Computed values

DFT (PBEsol) gives a (11-20)-oriented surface of rhombohedral TiHfCN (#160) (6.3-Å-thick slab) (remark: doubtful) an electronic density of states near the Fermi level (within about 0.2 eV) of 0.421 states/eV per atom.

DFT (PBEsol) predicts that hexagonal NaBi3 (#194) has an electronic density of states near the Fermi level (within about 0.2 eV) of 0.469 states/eV per atom.

WC predicts that a (010)-oriented film of TiAl2 (t ≈ 12 Å, outermost Al atoms replaced with Ir) has an electronic density of states near the Fermi level (within about 0.2 eV) of 0.773 states/eV per atom.

optB88-vdW gives rhombohedral NbSSe (#160) an electronic density of states near the Fermi level (within about 0.2 eV) of 0.900 states/eV per atom and a Fermi velocity averaged over the Fermi surface of 2.284 10⁵ m/s.

r²SCAN+rVV10 gives a two-dimensional structure of monoclinic NbWS2Se2 (#8) (number of layers: 2) an electronic density of states near the Fermi level (within about 0.2 eV) of 0.577 states/eV per atom.

DFT-LDA gives a (001)-oriented surface of orthorhombic ZrSi2 (#63) (7.4-Å-thick slab) an electronic density of states near the Fermi level (within about 0.2 eV) of 0.407 states/eV per atom.

DFT (PBE) gives the (11-20) surface of In2NSb (R3m) (5.8 Å film) an electronic density of states near the Fermi level (within about 0.2 eV) of 0.213 states/eV per atom.

DFT (PBEsol) predicts that the (010) surface of PbSi2Ge3 (Imm2) (18.4 Å film) has an electronic density of states near the Fermi level (within about 0.2 eV) of 0.172 states/eV per atom.

r2SCAN meta-GGA gives the (100) surface of TiVSi2 (Immm) (6.8 Å film) an electronic density of states near the Fermi level (within about 0.2 eV) of 0.730 states/eV per atom.

WC gives a (100)-oriented surface of monoclinic PtAu5 (#12) (21.2-Å-thick slab) an electronic density of states near the Fermi level (within about 0.2 eV) of 0.377 states/eV per atom.

r2SCAN meta-GGA predicts that potarite (PdHg) has an electronic density of states near the Fermi level (within about 0.2 eV) of 0.237 states/eV per atom and a Fermi velocity averaged over the Fermi surface of 10.42 10⁵ m/s.

AM05 predicts that a (111)-oriented surface of cubic NiSi2 (#225) (6.3-Å-thick slab) has an electronic density of states near the Fermi level (within about 0.2 eV) of 0.457 states/eV per atom.

DFT (PBE) predicts that hexagonal AgAl (#187) has an electronic density of states near the Fermi level (within about 0.2 eV) of 0.241 states/eV per atom and a Fermi velocity averaged over the Fermi surface of 9.911 10⁵ m/s.

DFT-LDA gives a (11-20)-oriented surface of hexagonal MgSnN2 (#187) (7.5-Å-thick slab) (remark: doubtful) an electronic density of states near the Fermi level (within about 0.2 eV) of 0.063 states/eV per atom.

rev-vdW-DF2 gives a (001)-oriented film of TaW2 (≈14-Å-thick layer, film plane {110} in the underlying cubic frame, outermost W exchanged for Mo) an electronic density of states near the Fermi level (within about 0.2 eV) of 0.631 states/eV per atom.

DFT (PBEsol) gives a (110)-oriented surface of tetragonal Mo2Cr (#139) (10.9-Å-thick slab) (remark: doubtful) an electronic density of states near the Fermi level (within about 0.2 eV) of 0.857 states/eV per atom.

DFT (PBE) predicts that a (010) film of TaWSi4 (about 8 Å thick ({001} on the underlying tetragonal axes), with As for the outermost Si) (remark: doubtful) has an electronic density of states near the Fermi level (within about 0.2 eV) of 0.443 states/eV per atom.

DFT (PBEsol) gives a (010)-oriented surface of orthorhombic Hf3Zr2C5 (#71) (6.9-Å-thick slab) an electronic density of states near the Fermi level (within about 0.2 eV) of 0.164 states/eV per atom.

DFT (PBEsol) predicts that a (100)-oriented surface of orthorhombic PdNiSi2 (#31) (11.9-Å-thick slab) has an electronic density of states near the Fermi level (within about 0.2 eV) of 0.377 states/eV per atom.

DFT-LDA gives the (110) surface of RuTi (Pm-3m) (8.6 Å film) an electronic density of states near the Fermi level (within about 0.2 eV) of 0.732 states/eV per atom.

DFT (PBEsol) gives the (101) surface of CuO (P42/mmc) (5.0 Å film) an electronic density of states near the Fermi level (within about 0.2 eV) of 0.665 states/eV per atom.

DFT (PBE) gives NiAg2Al3 (P4/mmm) an electronic density of states near the Fermi level (within about 0.2 eV) of 0.291 states/eV per atom, a Hill shear modulus of 29.25 GPa, a Hill-averaged Young's modulus of 80.33 GPa, a stiffness matrix element C11 of 143.4 GPa, a stiffness matrix element C12 of 94.84 GPa and a stiffness matrix element C13 of 95.00 GPa.

PW91 gives a (111)-oriented surface of L12 Pt3Zn (4.5-Å-thick slab) an electronic density of states near the Fermi level (within about 0.2 eV) of 1.056 states/eV per atom.

r2SCAN meta-GGA predicts that trigonal MnNiSeTe (#156) (remark: doubtful) has an electronic density of states near the Fermi level (within about 0.2 eV) of 0.170 states/eV per atom, a Fermi velocity averaged over the Fermi surface of 3.078 10⁵ m/s, a spin polarisation near the Fermi level of 90.00 % and a largest single-site spin moment (m_max) of 4.110 μ_B.

r2SCAN meta-GGA predicts that a (110)-oriented surface of tetragonal TaVC2 (#123) (10.8-Å-thick slab) has an electronic density of states near the Fermi level (within about 0.2 eV) of 0.515 states/eV per atom.

DFT (PBE) predicts that a (001)-oriented surface of orthorhombic SnC (#58) (7.1-Å-thick slab) has an electronic density of states near the Fermi level (within about 0.2 eV) of 0.273 states/eV per atom.

DFT (PBE) predicts that Ta2VC3 (Immm) has an electronic density of states near the Fermi level (within about 0.2 eV) of 0.422 states/eV per atom.

optB88-vdW predicts that orthorhombic Si2CGe (#31) has an electronic density of states near the Fermi level (within about 0.2 eV) of 0.176 states/eV per atom.

rVV10 predicts that a two-dimensional structure of tetragonal SnCuO2 (#99) (number of layers: 3) (remark: doubtful) has an electronic density of states near the Fermi level (within about 0.2 eV) of 0.306 states/eV per atom.

WC gives the (001) surface of Co (Fm-3m) (5.2 Å film) an electronic density of states near the Fermi level (within about 0.2 eV) of 1.452 states/eV per atom, a spin polarisation near the Fermi level of -79.53 % and a largest single-site spin moment (m_max) of 1.794 μ_B.

AM05 gives AuBe (P213) an electronic density of states near the Fermi level (within about 0.2 eV) of 0.258 states/eV per atom.

DFT (PBEsol) predicts that a (110)-oriented surface of tetragonal NiRu (#123) (10.9-Å-thick slab) has an electronic density of states near the Fermi level (within about 0.2 eV) of 1.560 states/eV per atom.